Computed values

## Si vacancy (V_Si) near the SiO2/4H-SiC(1-100) interface, 2.8 Å into the 4H-SiC from interface 1, at a site bonded to 4 C
HISS results
remark: one site in one model; the same calculation in HSE06 missed its lab check
transition level above valence band of 4H-SiC (-1/-2): 2.74 eV
transition level above valence band of 4H-SiC (-2/-3): 3.32 eV